First-principles data

According to r²SCAN, the W_Al defect in AlN (charge +3, atom: N with 1 W at 1.88 Å and 3 Al at 2.02 Å, 1.9 Å from the defect) has a net Bader charge on N in the ground state of -1.88 e and a N Bader charge variation ΔQ with respect to the perfect lattice of 0.52 e.

According to r2SCAN on r2SCAN+rVV10 geometries, an N atom (bonded to 2 H and N; accepting an H bond from O) of intact adsorbed N2H4 on amorphous InGaZnO4 with 6.9 OH groups/nm² (adsorbed at a surface density of 0.86 × 10¹⁴ per cm²) (remark: one small patch, and a learned potential made the glass; the surface is metastable, as it has a lower form) has a net Bader charge of the nitrogen atom in the ground state of -0.80 e, a Q_Bader of N (final state, incl. core-hole charge) of -0.92 e and a change in adsorbate Bader electron population from the ground state to the core-hole state (overestimates electron transfer) of 0.22.

According to r2SCAN on r2SCAN+rVV10 geometries, an N atom (bonded to N and O) of intact adsorbed N2O on am-Al2O3 with a surface F concentration of 7.2 at./nm² (adsorbed at a surface density of 0.90 × 10¹⁴ per cm²) (remark: one small patch, and a learned potential made the glass; the surface is metastable, as it has a lower form) has a net Bader charge of the nitrogen atom in the ground state of -0.11 e.

According to r²SCAN, the V_B defect in c-BN (charge -3, atom: N with 3 B at 1.46 Å, 1.7 Å from the defect) has a net Bader charge on N in the ground state of -2.20 e and a N Bader charge variation ΔQ with respect to the perfect lattice of -0.01 e.

According to r²SCAN, the Ge_Si–O_i center in beta-Si3N4 (charge state 0) has a Q_N (Bader, single atom at r = 1.1 Å from the defect centre) of -1.40 e, a Q_N (Bader, single atom at r = 2.0 Å from the defect centre) of -2.10 e, a Q_Si (Bader, single atom at r = 2.3 Å from the defect centre) of 3.13 e, a Q_N (Bader, single atom at r = 2.4 Å from the defect centre) of -2.09 e, a Q_Si (Bader, single atom at r = 2.5 Å from the defect centre) of 3.11 e and a Q_Si (Bader, single atom at r = 2.7 Å from the defect centre) of 3.12 e.

According to r2SCAN on r2SCAN+rVV10 geometries, an N atom (in C12H33HfN4; bonded to H, 2 C and Hf; donating an H bond to O) of reacted Hf(NEtMe)4 (turned into C12H33HfN4 (with H from the slab, on O and Zr)) on OH-terminated m-ZrO2(-111) (4.5 bridging OH nm⁻²) (adsorbed at a surface density of 0.75 × 10¹⁴ per cm²) (remark: other products may be lower) has a net Bader charge of the nitrogen atom in the ground state of -1.22 e, a Q_Bader of N (final state, incl. core-hole charge) of -1.22 e and a change in adsorbate Bader electron population from the ground state to the core-hole state (overestimates electron transfer) of 0.14.

At the r²SCAN level, interstitial nitrogen at a coherent (112) twin boundary in Mo (space group Im-3m, no. 229) shows a Q_Bader(N), lowest-energy fault site of -1.55 e, a nearest-neighbour distance of N at the lowest-energy site in the fault of 2.017 Å, a Bader charge of N far from the fault of -1.55 e, a distance between N and its closest neighboring atom, far from the fault of 1.946 Å and a relaxation volume far from the fault of 7.6 Å3.

At the r2SCAN on r2SCAN+rVV10 geometries level, an N atom (bonded to 2 C and Hf; N-C 1.45 Å, N-Hf 2.14 Å) of intact adsorbed Hf(NMe2)4 on (0001) surface of ruthenium with every fcc hollow occupied by one hydrogen atom (adsorbed at a surface density of 0.99 × 10¹⁴ per cm²) (remark: partly dissociated, with a bond stretched by over 18%; a bond of the surface opens) shows a net Bader charge of the nitrogen atom in the ground state of -1.23 e, a Q_Bader of N (final state, incl. core-hole charge) of -1.19 e and a change in adsorbate Bader electron population from the ground state to the core-hole state (overestimates electron transfer) of 0.56.

According to r²SCAN, N migration by the interstitial mechanism in OsAl (space group Pm-3m) (at the highest saddle for diffusion in three dimensions, N next to 3 Al and 2 Os) has a N Bader charge of -1.47 e and a nitrogen atomic volume V from Bader partitioning of 9.6 Å3.

According to r²SCAN, the O_N–V_Si center in sinoite (Si2N2O) (charge state -3) has a Q_N (Bader, single atom at r = 2.7 Å from the defect centre) of -2.22 e, a Q_Si (Bader, single atom at r = 2.9 Å from the defect centre) of 3.10 e, a Q_N (Bader, single atom at r = 3.0 Å from the defect centre) of -2.23 e, a Q_N (Bader, single atom at r = 3.2 Å from the defect centre) of -2.22 e, a Q_O (Bader, single atom at r = 3.4 Å from the defect centre) of -1.64 e and a Q_Si (Bader, single atom at r = 3.4 Å from the defect centre) of 3.12 e.

At the r²SCAN level, N migration by the interstitial mechanism in Zr (space group P63/mmc) (at the highest saddle for diffusion in three dimensions, N next to 4 Zr) shows a N Bader charge of -1.77 e and a nitrogen atomic volume V from Bader partitioning of 13.5 Å3.

At the r2SCAN on r2SCAN+rVV10 geometries level, an N atom (in C2H6N; bonded to 2 C, and to 2 La of the surface) of the adsorbed product of the step SiMe3(NMe2) → SiMe3* + NMe2* on unfunctionalized (0001) face of hexagonal La2O3 (adsorbed at a surface density of 0.83 × 10¹⁴ per cm²) (remark: the product may have lower forms) shows a net Bader charge of the nitrogen atom in the ground state of -1.25 e.

At the r²SCAN level, an N atom (bonded to 1 Si at 1.74 Å and 3 Ti at 2.03 to 2.11 Å; bonded to the added Si; in the electrode's outer plane) at Si on Ti's site (0.9 Å outside the electrode's outer plane) in a stack of amorphous HfO2 between TiN(001) electrodes with 5.2 more O per nm² (remark: one small model of the interface; the stack has a lower, rebuilt form; includes a wider rearrangement of the stack; atoms move off their sites) shows a ground-state net Bader charge on the nitrogen atom of -1.90 e.

According to r²SCAN, the B_Ga–Ga_i center in GaN (charge +1, atom: N with 1 B at 1.27 Å and 3 Ga at 2.05 to 2.08 Å, 1.3 Å from the defect) has a net Bader charge on N in the ground state of -2.00 e and a N Bader charge variation ΔQ with respect to the perfect lattice of -0.39 e.

According to r2SCAN on r2SCAN+rVV10 geometries, an N atom (bonded to 2 C and Si) of intact adsorbed SiMe2(NMe2)2 on amorphous HfO2 with 6.7 OH groups/nm² (adsorbed at a surface density of 0.84 × 10¹⁴ per cm²) (remark: one small patch, and a learned potential made the glass) has a net Bader charge of the nitrogen atom in the ground state of -1.57 e, a Q_Bader of N (final state, incl. core-hole charge) of -1.34 e and a change in adsorbate Bader electron population from the ground state to the core-hole state (overestimates electron transfer) of 0.08.

According to r2SCAN on r2SCAN+rVV10 geometries, a surface N atom (bonded to 6 Zr; 2.3 Å below the surface's top heavy atom; one of 13 alike) of clean ZrN(100) has a net Bader charge of the nitrogen atom in the ground state of -1.96 e and a Q_Bader of N (final state, incl. core-hole charge) of -1.58 e.